First-principles data

PET-OMAD-S (machine-learned potential) gives a (101) slab of RhW (P4/mmm, #123) (8.9 Å thin film) a surface energy of 2.59 J/m².
DFT (r2SCAN) predicts that a (110) slab of Sn<sub>4</sub>AgSe<sub>5</sub> (I4/m, #87) (6.5 Å thin film) has a surface energy of 0.26 J/m².
hybrid DFT (HSE06) predicts that the (10-11) surface of Co2AuSn4 (R-3m) (10.7 Å film) (remark: doubtful: it includes the strain energy of another functional's geometry) has a surface energy of 1.05 J/m².
hybrid DFT (HSE06) gives the (110) surface of Nb3Cr (Fm-3m) (6.7 Å film) (remark: doubtful: it includes the strain energy of another functional's geometry) a surface energy of 2.50 J/m².
hybrid DFT (HSE06) predicts that a (11-20) slab of Ca<sub>4</sub>Sr<sub>2</sub>Ba (P3m1, #156) (4.0 Å thin film) (remark: doubtful: it includes the strain energy of another functional's geometry) has a surface energy of 0.41 J/m².
DFT-PBEsol predicts that the (001) surface of PtCu5Zn6 (Immm) (11.5 Å film) has a surface energy of 1.57 J/m².
PBEsol+D3 predicts that a (100) slab of ordered InP<sub>0.25</sub>As<sub>0.75</sub> (Pmn2<sub>1</sub>, #31) (4.3 Å thin film) (remark: doubtful: it includes the strain energy of another functional's geometry) has a surface energy of 0.62 J/m².
HISS predicts that a (110) slab of Mn<sub>4</sub>YSi<sub>2</sub> (Cmmm, #65) (14.7 Å thin film) (remark: doubtful: it includes the strain energy of another functional's geometry) has a surface energy of 2.56 J/m².
DFT (r2SCAN) gives a (100) slab of PdZr<sub>2</sub>Si<sub>2</sub> (Immm, #71) (5.7 Å thin film) a surface energy of 2.20 J/m².
r2SCAN+SOC predicts that a (10-10) slab of tantalum arsenide (P6<sub>3</sub>/mmc, #194) (17.3 Å thin film) (remark: doubtful: it includes the strain energy of another functional's geometry) has a surface energy of 1.59 J/m².
HSE12s predicts that a (100) slab of Zn<sub>5</sub>Ir<sub>2</sub>La<sub>5</sub> (C2/m, #12) (11.5 Å thin film) (remark: doubtful: it includes the strain energy of another functional's geometry) has a surface energy of 0.90 J/m².
r2SCAN-L predicts that a (101) slab of Al<sub>5</sub>Co<sub>4</sub>Ta (P4/mmm, #123) (11.1 Å thin film) (remark: doubtful: it includes the strain energy of another functional's geometry) has a surface energy of 2.77 J/m².
r2SCAN+SOC gives a (110) slab of Ru<sub>3</sub>Nb<sub>2</sub>Ti (P4/mmm, #123) (8.6 Å thin film) (remark: doubtful: it includes the strain energy of another functional's geometry) a surface energy of 2.38 J/m².
DFT (r2SCAN) gives a (010) slab of AlGa<sub>2</sub>B<sub>2</sub>As<sub>5</sub> (Cm, #8) (3.7 Å thin film) a surface energy of 0.60 J/m².
PET-OMat-S (machine-learned potential) predicts that a (11-20) slab of InV<sub>4</sub>C<sub>2</sub>As (P-6m2, #187) (6.0 Å thin film) has a surface energy of 2.15 J/m².
hybrid DFT (HSE06) predicts that a (110) slab of Hf<sub>4</sub>CN<sub>3</sub> (P4/mmm, #123) (11.3 Å thin film) (remark: doubtful: it includes the strain energy of another functional's geometry) has a surface energy of 1.65 J/m².